{"compound": "first transition state for acid hydrolysis with H3O⁺ of the Si-O bond between Si(OH)2F and OSi(OH)3 in a SiO2 cluster model, in water", "system": "4 further explicit waters, etchant at 1 mol/L, associative path; at this point: Si-O forms", "method": "ωB97M-V/SMD//B3LYP-D4", "Wiberg bond index of the Si–O bond to the leaving group": 0.71, "net atomic charge of the silicon centre from intrinsic atomic orbitals [e]": 1.97, "IAO partial charge of the leaving oxygen atom [e]": -1.02, "forming-bond Si–O Wiberg index": 0.21}
{"compound": "third transition state in the aqueous cleavage of the Si-O bond of Si(C6H5)(OH)2-OSiH3 (a cluster model of a low-k film or a silane's monolayer) by HF", "system": "3 further explicit waters, etchant at 1 mol/L, associative path; at this point: Si-O breaks", "method": "ωB97M-V/SMD//B3LYP-D4", "Wiberg bond index of the Si–O bond to the leaving group": 0.18, "net atomic charge of the silicon centre from intrinsic atomic orbitals [e]": 1.86, "IAO partial charge of the leaving oxygen atom [e]": -0.88}
{"compound": "first intermediate in the aqueous cleavage of the Si-O bond of SiF-O at a corner of the prism Si6O9, on the edge between its two triangles, whose other corners bear H (a cluster model of SiO2) by F⁻", "system": "3 further explicit waters, etchant at 1 mol/L, associative path; at this point: adduct", "method": "ωB97M-V/SMD//B3LYP-D4", "Wiberg bond index of the Si–O bond to the leaving group": 0.64, "net atomic charge of the silicon centre from intrinsic atomic orbitals [e]": 1.96, "IAO partial charge of the leaving oxygen atom [e]": -1.01}
{"compound": "first intermediate in the aqueous cleavage of the Si-O bond of Si(OH)3-OGe(OH)3 (a cluster model of SiGe's oxide) by HF with HCl", "system": "3 further explicit waters, etchant at 1 mol/L, its parts already together, associative path; at this point: adduct", "method": "ωB97M-V/SMD//B3LYP-D4", "Wiberg bond index of the Si–O bond to the leaving group": 0.56, "net atomic charge of the silicon centre from intrinsic atomic orbitals [e]": 1.92, "IAO partial charge of the leaving oxygen atom [e]": -0.99, "Wiberg index of the Si–F bond just formed": 0.49}